First-principles data

Zn₇Cd₄Mg₄GeSe₁₆ (space group No. 81) was studied in HSEsol, where its heat of formation equals -0.88 eV atom⁻¹. The (130) surface of Hf2PtN (space group Cmcm) was studied in DFT-r2SCAN, where its surface energy per unit area equals 1.85 J/m2. Within DFT-r2SCAN, VTaTiO₇ (space group No. 198) is found to have a shear elastic modulus of 35 GPa and a modulus of elasticity in tension of 88 GPa. Within a learned potential, Zr₄BaN₅ (space group No. 12) is found to have an energy above this phase of the lowest-lying other polymorph found by crystal structure prediction (both optimised with a machine-learned force field) of -111 meV/atom. a Ni₃CoLa₈(010) slab (space group No. 6) was studied in DFT-r2SCAN, where its adsorption energy of the undissociated CH₄ molecule with the r²SCAN meta-GGA equals -0.14 eV. The (100) surface of Hg4Ti6Ta4O25 (space group P-1) was studied in DFT-r2SCAN (remark: perhaps lowered by a distortion), where its surface energy per unit area equals 0.57 J/m2. Within r2SCAN+rVV10, a Sc₄Si₃Te(010) slab (space group No. 63) is found to have an E_vac − EF of 3.90 eV. Within DFT-r2SCAN, ZrPt₂Ba₃O₉ (space group No. 194) is found to have a heat of formation of -2.38 eV atom⁻¹. Within DFT-HSE06, CuGdO₂ (space group No. 166) is found to have a volume per atom of 16.1 Å^3/atom. Within DFT-r2SCAN, a Na₆B₂O₇(102̄) slab (space group No. 2) is found to have an ionization energy of 3.69 eV. Within DFT-r2SCAN, SnNi₂Sb (space group No. 187) is found to have a total magnetic moment per atom of 0.00 μ_B/atom. ordered Mg₀.₅Cd₁.₅Sb₄SiBr₈ (space group No. 156) was studied in DFT-r2SCAN, where its r2SCAN-calculated ε_inf equals 5.40.